Calculated properties

Crystal	Method	Remark	Result
orthorhombic ZrSi(010)/cubic SrO(100)	r²SCAN+rVV10 with HSE06 band edges	this method failed a lab check: a barrier's change between two metals on one substrate	Schottky barrier to the conduction band 2.76 eV; Schottky barrier to the valence band 2.01 eV
CsCl-type TmTl(100)/rock-salt LiF(100)	r²SCAN+rVV10 with HSE06 band edges	this method failed a lab check: a barrier's change between two metals on one substrate; 4f levels left out	Schottky barrier to the conduction band 3.41 eV; Schottky barrier to the valence band 8.44 eV
cubic RuAl(100)/hexagonal AlN(10-10)	r²SCAN+rVV10 with HSE06 band edges	this method failed a lab check: a barrier's change between two metals on one substrate	Schottky barrier to the conduction band 2.52 eV; Schottky barrier to the valence band 3.13 eV
GaN with an a-Hf2La2O7 overlayer	r²SCAN with hybrid band edges	a learned potential made the glass; this method failed a lab check: barrier for electrons	conduction-band offset ΔE_c (Hf2La2O7 relative to GaN) 1.92 eV
orthorhombic CoGe2(111)/zinc-blende BeTe(100), fit 2	r²SCAN+rVV10 with HSE06 band edges	this method failed a lab check: a barrier's change between two metals on one substrate	Schottky barrier to the conduction band 1.74 eV; Schottky barrier to the valence band 0.645 eV
MgO(001) with a V(110) overlayer	r²SCAN+rVV10 with HSE06 band edges	-	Schottky barrier to the conduction band 2.43 eV
Sn on top of InGaAs2(001)	r²SCAN with HSE06 band edges	this method failed a lab check: a barrier's change between two contacts on one III–V crystal; this method failed a lab check: a barrier's change between two nitrides or other such compounds on Si or Ge	Schottky barrier to the conduction band 0.00956 eV; Schottky barrier to the valence band 0.509 eV
tetragonal Sn(110)/hexagonal AlN(0001)A, fit 2	r²SCAN+rVV10 with HSE06 band edges	this method failed a lab check: a barrier's change between two metals on one substrate	Schottky barrier to the conduction band 2.39 eV; Schottky barrier to the valence band 3.25 eV
YF3(111) with a Re(0001) overlayer	r²SCAN+rVV10 with HSE06 band edges	-	Schottky barrier to the conduction band 4.06 eV
Fm-3m Au(100) on I-4 ZnIn2Se4(100)	r²SCAN+rVV10 with HSE06 band edges	this method failed a lab check: a barrier's change between two metals on one substrate	Schottky barrier to the conduction band 0.698 eV; Schottky barrier to the valence band 1.12 eV
I41/amd MoB(001) on Ia-3 AgSbF6(100)	r²SCAN+rVV10 with HSE06 band edges	this method failed a lab check: a barrier's change between two metals on one substrate	Schottky barrier to the conduction band 0.234 eV; Schottky barrier to the valence band 3.10 eV
C49-TiSi2 on top of CdTe(001)	r²SCAN with HSE06 band edges	this method failed a lab check: a barrier's change between two contacts on one III–V crystal; this method failed a lab check: a barrier's change between two nitrides or other such compounds on Si or Ge	Schottky barrier to the conduction band 0.372 eV; Schottky barrier to the valence band 0.871 eV
fcc Al(110)/trigonal Cs2PtC2(10-10)	r²SCAN+rVV10 with HSE06 band edges	this method failed a lab check: a barrier's change between two metals on one substrate	Schottky barrier to the conduction band 1.47 eV; Schottky barrier to the valence band 0.0424 eV
Ru on top of In2AsP(110)	r²SCAN with HSE06 band edges	this method failed a lab check: a barrier's change between two contacts on one III–V crystal; this method failed a lab check: a barrier's change between two nitrides or other such compounds on Si or Ge	Schottky barrier to the conduction band -0.242 eV; Schottky barrier to the valence band 0.993 eV
single-layer PtTe2 contacted by TiS2	r²SCAN+rVV10 with HSE06 band edges	this method failed a lab check: a barrier's change between two contacts, against spectra	Schottky barrier to the conduction band 1.02 eV; Schottky barrier to the valence band -0.371 eV
amorphous Al0.5Y0.5O1.09N0.27 on 4H-SiC	r²SCAN with hybrid band edges	a learned potential made the glass; this method failed a lab check: barrier for electrons	conduction-band offset ΔE_c (Al0.5Y0.5O1.09N0.27 relative to 4H-SiC) 0.501 eV